r2SCAN gives an O atom (neighbours Ga at 1.90 Å (which has 4 O), Zn at 1.97 Å (3 O), Zn at 2.05 Å (4 O), Zn at 2.13 Å (4 O); 3.48 Å from the defect) at interstitial H (charge -1; as H on metal; nearest metals Zn at 1.7 Å, Zn at 1.9 Å, Zn at 2.3 Å, Zn at 2.8 Å and Zn at 3.0 Å) in amorphous Ga-Zn-O with Ga:Zn = 1:1 (remark: not checked against measurements; a learned potential made the glass; usually not the lowest form at this charge; includes a lasting rearrangement of the glass; without the cell's charged background, about 0.2 eV higher per unit of positive charge; with the core hole its sign may differ) an initial-state O 1s core-level binding energy shift relative to the O average in the defect-free film of 0.40 eV and a ΔE_B(O 1s, initial state) with respect to the same site in the defect-free cell of 0.32 eV.
CCSD(T)//ωB97X-D3(BJ) predicts that the gas-phase ion-pair formation e⁻ + AuMe2 → AuMe⁺ + CH3⁻ + e⁻ (remark: not checked against measurements) has a thermodynamic threshold (T = 0 K) of 10.41 eV.
r2SCAN predicts that a Zn atom (bonded to 4 O; 3.25 Å from the defect) at an O vacancy holding one H (charge +1; as H on metal; the missing O was bonded to 1 In, 1 Ga and 1 Zn; nearest metals Zn at 1.8 Å, In at 2.2 Å, Ga at 2.7 Å, Zn at 3.3 Å and Zn at 3.7 Å) in amorphous In-Ga-Zn oxide (In:Ga:Zn = 1:3:2) (remark: such values missed their lab check; a learned potential made the glass) has a QCC C_Q for Zn-67 of 15.1 MHz and a quadrupolar asymmetry of 0.07.
r2SCAN + spin-orbit coupling + Boltzmann transport with a constant mean free path predicts that KAu4Sn6 [Fddd] (r2SCAN structure, axes a < b < c) (remark: the same calculation in r2SCAN missed its lab check; so anisotropic that a polycrystal's value can lie far from the mean) has an ordinary R_H at 295 K (H ∥ a, low-field limit, negative if electron-like) of 12.7 ×10⁻¹⁰ m³/C, an ordinary R_H (B ∥ b, B → 0, 295 K) of 8.84 ×10⁻¹⁰ m³/C, a normal Hall coefficient at 295 K in a weak magnetic field parallel to c (negative for n-type conduction) of 4.90 ×10⁻¹⁰ m³/C and a direction-averaged ordinary low-field Hall coefficient R_H at 295 K (negative for electrons) of 8.81 ×10⁻¹⁰ m³/C.